1. InGaZnO$_{4}$ quenched into the amorphous state at 3 K ps⁻¹, O atom (bonded to 1 Ga and 2 Zn at 1.80 to 1.98 Å), quenched, defect-free, sample ID 7: HSE06 on r2SCAN geometries (remark: such values missed their lab check; a learned potential made the glass) NQCC C_Q for ¹⁷O 5.57 MHz
2. amorphous In-Ga-Zn-O (In:Ga:Zn = 3:1:1), O atom (bonded to 4 In; 3.93 Å from the defect) at an O vacancy (charge +2; the missing O was bonded to 1 In and 2 Ga; nearest metals Ga at 2.0 Å, In at 2.1 Å, Ga at 2.3 Å, Zn at 2.7 Å and In at 3.4 Å): r2SCAN meta-GGA (remark: such values missed their lab check; a learned potential made the glass) NQCC C_Q for ¹⁷O -1.89 MHz, quadrupolar asymmetry 0.36
3. amorphous oxide of In and Ga in the atomic ratio 1:2, O atom (bonded to 1 In and 2 Ga; 2.29 Å from the defect) at an O vacancy (charge 0; the missing O was bonded to 1 In and 3 Ga; nearest metals In at 1.8 Å, Ga at 1.9 Å, Ga at 2.3 Å, Ga at 2.3 Å and Ga at 3.2 Å): LAK on r2SCAN geometries (remark: such values missed their lab check; a learned potential made the glass) NQCC C_Q for ¹⁷O -3.52 MHz
4. amorphous In-Ga-Zn-O (In:Ga:Zn = 2:1:1), O atom (bonded to 2 In and 1 Ga; 2.55 Å from the defect) at interstitial H (charge -1; as H on metal; nearest metals Zn at 1.7 Å, In at 2.0 Å, Ga at 2.7 Å, In at 3.2 Å and In at 3.3 Å): LAK on r2SCAN geometries (remark: such values missed their lab check; a learned potential made the glass; usually not the lowest form at this charge) NQCC C_Q for ¹⁷O 5.16 MHz
5. amorphous In-Ga-Zn-O (In:Ga:Zn = 3:1:2), O atom (bonded to 1 Ga and 2 Zn at 1.81 to 1.90 Å), quenched, defect-free, sample ID 7: LAK on r2SCAN geometries (remark: such values missed their lab check; a learned potential made the glass) NQCC C_Q for ¹⁷O 5.04 MHz
6. amorphous In-Ga-Zn oxide (In:Ga:Zn = 1:4:1), O atom (bonded to 2 Ga and 1 Zn at 1.84 to 2.02 Å), defect-free, quenched sample 1: LAK on r2SCAN geometries (remark: such values missed their lab check; a learned potential made the glass) NQCC C_Q for ¹⁷O 4.52 MHz
7. amorphous In-Ga-Zn-O (In:Ga:Zn = 2:2:1), O atom (bonded to 3 In and 1 Ga; to 2 In and 1 Ga without the defect; 3.64 Å from the defect) at interstitial H (charge +1; as a hydroxyl; nearest metals Zn at 2.4 Å, In at 2.6 Å, In at 2.7 Å, Zn at 2.8 Å and Ga at 2.9 Å): LAK on r2SCAN geometries (remark: such values missed their lab check; a learned potential made the glass; the sign means little, as η is near 1) NQCC C_Q for ¹⁷O 2.01 MHz
8. amorphous In-Ga-Zn-O (In:Ga:Zn = 4:2:3), O atom (bonded to 2 In, 1 Ga and 1 Zn; 3.73 Å from the defect) at an O vacancy holding two H (charge 0; as two H on metals; the missing O was bonded to 3 In; nearest metals In at 2.0 Å, In at 2.2 Å, In at 2.3 Å, Ga at 3.0 Å and Zn at 3.1 Å): r2SCAN meta-GGA (remark: such values missed their lab check; a learned potential made the glass) NQCC C_Q for ¹⁷O -2.82 MHz, quadrupolar asymmetry 0.85
9. am-Ga$_{2}$O$_{3}$, O atom (bonded to 3 Ga; 2.48 Å from the defect) at interstitial H (charge -1; as H on metal; nearest metals Ga at 1.6 Å, Ga at 1.7 Å, Ga at 2.5 Å, Ga at 2.6 Å and Ga at 3.2 Å): r2SCAN meta-GGA (remark: such values missed their lab check; a learned potential made the glass; usually not the lowest form at this charge) NQCC C_Q for ¹⁷O 5.09 MHz, quadrupolar asymmetry 0.22
10. amorphous In-Ga-Zn oxide (In:Ga:Zn = 1:1:2), O atom (bonded to 1 In, 1 Ga and 2 Zn; 3.59 Å from the defect) at an O vacancy holding one H (charge -1; as H on metal; the missing O was bonded to 1 In and 2 Zn; nearest metals Zn at 1.9 Å, Zn at 2.3 Å, Zn at 2.9 Å, In at 2.9 Å and Zn at 3.3 Å): LAK on r2SCAN geometries (remark: such values missed their lab check; a learned potential made the glass; it may ionize in a larger cell; metals trap two of the electrons, and in HSE06 such forms are almost never as stable as charge +1; includes a lasting rearrangement of the glass) NQCC C_Q for ¹⁷O -2.75 MHz
11. amorphous In-Ga-Zn oxide (In:Ga:Zn = 1:3:2), O atom (bonded to 1 In and 2 Ga; 3.18 Å from the defect) at an O vacancy (charge +2; the missing O was bonded to 3 Ga; nearest metals Ga at 1.9 Å, Ga at 1.9 Å, Ga at 2.4 Å, Zn at 2.7 Å and Zn at 3.1 Å): LAK on r2SCAN geometries (remark: such values missed their lab check; a learned potential made the glass) NQCC C_Q for ¹⁷O 5.42 MHz
12. amorphous In-Zn oxide (In:Zn = 1:1), O atom (bonded to 3 In and 1 Zn; 3.50 Å from the defect) at an O vacancy (charge 0; the missing O was bonded to 3 In and 1 Zn; nearest metals Zn at 1.8 Å, In at 2.0 Å, In at 2.5 Å, In at 2.7 Å and Zn at 2.8 Å): HSE06 on r2SCAN geometries (remark: such values missed their lab check; a learned potential made the glass) NQCC C_Q for ¹⁷O -3.85 MHz
13. amorphous oxide of In and Ga in the atomic ratio 1:1, O atom (bonded to 3 In and 1 Ga; 3.66 Å from the defect) at an O vacancy (charge +2; the missing O was bonded to 3 In; nearest metals In at 1.9 Å, In at 2.3 Å, In at 2.4 Å, In at 3.1 Å and Ga at 3.2 Å): HSE06 on r2SCAN geometries (remark: such values missed their lab check; a learned potential made the glass) NQCC C_Q for ¹⁷O 3.48 MHz
14. amorphous In-Ga-Zn-O (In:Ga:Zn = 1:2:1), O atom (bonded to 3 Ga; 3.51 Å from the defect) at interstitial H (charge -1; as a hydroxyl; nearest metals Ga at 2.4 Å, In at 2.5 Å, Ga at 3.0 Å, In at 3.3 Å and Ga at 3.3 Å): LAK on r2SCAN geometries (remark: such values missed their lab check; a learned potential made the glass; metals trap two of the electrons, and in HSE06 such forms are almost never as stable as charge +1; includes a lasting rearrangement of the glass) NQCC C_Q for ¹⁷O 4.97 MHz
15. amorphous In-Ga-Zn oxide (In:Ga:Zn = 10:1:1), O atom (bonded to 4 In at 2.15 to 2.33 Å), defect-free, quenched sample 4: HSE06 on r2SCAN geometries (remark: such values missed their lab check; a learned potential made the glass) NQCC C_Q for ¹⁷O -2.26 MHz
16. amorphous In-Ga-Zn-O (In:Ga:Zn = 2:1:3), O atom (bonded to 2 In, 1 Ga and 1 Zn at 2.02 to 2.25 Å), quenched, defect-free, sample ID 2: r2SCAN with semicore states (remark: such values missed their lab check; a learned potential made the glass) NQCC C_Q for ¹⁷O -1.86 MHz